Computed values

At the PBEsol level, a substitutional Ca impurity at the Sr site (Ca_Sr) in infinite-layer SrCuO2 (P4/mmm) (1 of 8 replaced) shows a density of states within about 0.4 eV of the Fermi energy of 0.204 states/eV per atom. At the r2SCAN level, a neutral Se-on-As antisite defect (Se_As) in Ba4AsSe2 (P21/m) (supercell size: 28 atoms) shows a density of states within about 0.4 eV of the Fermi energy of 0.581 states/eV per atom. At the HSE06 level, Ti4WIn3 (P4/mmm) shows a density of states within about 0.4 eV of the Fermi energy of 0.519 states/eV per atom. At the BEEF-vdW level, a substitutional Ta impurity at the Al site (Ta_Al) in purple plague (AuAl2) (Fm-3m) (1 of 32 replaced) (remark: doubtful) shows a density of states within about 0.4 eV of the Fermi energy of 0.340 states/eV per atom. At the r2SCAN+D3(BJ) level, TaSnS2Se2 (P-3m1) shows a density of states within about 0.4 eV of the Fermi energy of 0.287 states/eV per atom. At the HSE06 level, a substitutional Cu impurity at the Ga site (Cu_Ga) in BaAu2GaGe (Cmme) (1 of 6 replaced) shows a density of states within about 0.4 eV of the Fermi energy of 0.414 states/eV per atom. At the vdW-DF2 level, 6R-TaSe2 (R3m) shows a density of states within about 0.4 eV of the Fermi energy of 0.573 states/eV per atom. At the HSE06 level, a substitutional Br impurity at the B site (Br_B) (3-fold site) in Ti3B4 (Immm) (dopant: Br, 5%) shows a density of states within about 0.4 eV of the Fermi energy of 0.233 states/eV per atom. According to r2SCAN+D3(BJ), a substitutional Al impurity at the Si site (Al_Si) (site 4 of 5) in GeSi5C6 (Cm) (dopant: Al, 4%) has a density of states within about 0.4 eV of the Fermi energy of 0.064 states/eV per atom. According to SOGGA, a substitutional Sn impurity at the Si site (Sn_Si) in TiSi2 (P3212) (1 of 18 replaced) has a density of states within about 0.4 eV of the Fermi energy of 0.413 states/eV per atom. According to PBEsol, a substitutional Zn impurity at the Si site (Zn_Si) (10-fold site) in W3Si4 (I4/mmm) (dopant: Zn, 12.5%) has a density of states within about 0.4 eV of the Fermi energy of 0.298 states/eV per atom. At the rVV10 level, Mg4YPt5 (P4/mmm) shows a density of states within about 0.4 eV of the Fermi energy of 0.316 states/eV per atom. According to HSE06, ordered Sn0.125Ge0.75Si0.125 (Cm) has a density of states within about 0.4 eV of the Fermi energy of 0.016 states/eV per atom. According to OFR2, a neutral Mo-on-Ti antisite defect (Mo_Ti) (10-fold site) in Ti3WMo2B4 (Amm2) (supercell size: 30 atoms) has a density of states within about 0.4 eV of the Fermi energy of 0.323 states/eV per atom. According to r2SCAN+rVV10, a neutral vacancy on the Au sublattice (V_Au) (site 7 of 7) in MnAu14Ge (Amm2) (supercell size: 32 atoms) has a density of states within about 0.4 eV of the Fermi energy of 0.336 states/eV per atom, a spin polarization P close to the Fermi level of -5.97 %, a total spin magnetic moment of the cell of 8.667 μB and a highest spin magnetic moment among all atomic sites of 4.389 μB. At the HSE06 level, a neutral Ga-on-Hf antisite defect (Ga_Hf) (site 1 of 2) in Hf4GaSnN2 (P-6m2) (supercell size: 32 atoms) shows a density of states within about 0.4 eV of the Fermi energy of 0.301 states/eV per atom. According to BEEF-vdW, BaRuAs (P4/nmm) has a density of states within about 0.4 eV of the Fermi energy of 0.657 states/eV per atom. According to LDA, TiVIn (I4mm) has a density of states within about 0.4 eV of the Fermi energy of 1.161 states/eV per atom, a spin polarization P close to the Fermi level of -1.74 % and a highest spin magnetic moment among all atomic sites of 1.003 μB. According to rMS-RPBEl, a substitutional Si impurity at the In site (Si_In) (6-fold site) in CaMnIn4Se8 (R3m) (1 of 8 replaced) has a density of states within about 0.4 eV of the Fermi energy of 0.141 states/eV per atom, a spin polarization P close to the Fermi level of 10.68 %, a total spin magnetic moment of the cell of 9.858 μB and a highest spin magnetic moment among all atomic sites of 4.322 μB. At the HISS+SOC level, Sc2ZrCoCu2Al3 (Amm2) shows a density of states within about 0.4 eV of the Fermi energy of 0.523 states/eV per atom. At the r2SCAN level, a neutral vacancy on the Ta sublattice (V_Ta) in Ta4WRu3 (I4/mmm) (supercell size: 32 atoms) shows a density of states within about 0.4 eV of the Fermi energy of 0.543 states/eV per atom. According to r2SCAN, a substitutional O impurity at the N site (O_N) in MoN (P63/mmc) (dopant: O, 25%) has a density of states within about 0.4 eV of the Fermi energy of 0.552 states/eV per atom. At the HSE06 level, a substitutional Pb impurity at the Mo site (Pb_Mo) in Nb2MoRu (Fm-3m) (1 of 8 replaced) shows a density of states within about 0.4 eV of the Fermi energy of 0.423 states/eV per atom. At the PBEsol level, a neutral Ag-on-Mg antisite defect (Ag_Mg) (next to 4 Ag, 3 Ga and 7 Mg) in Mg6Ag2Ga (P-3m1) (supercell size: 36 atoms) shows a density of states within about 0.4 eV of the Fermi energy of 0.301 states/eV per atom.